r2SCAN+rVV10 gives an m-ZrO2 (100) slab in vacuum (P21/c, 6 cation layers) (O → 2 Cl substitution, 1 per 28 Å² on each side) (remark: not checked against measurements; the k-mesh can miss a band edge) an electron affinity (from the bulk band edge, mean of both faces) of 4.76 eV.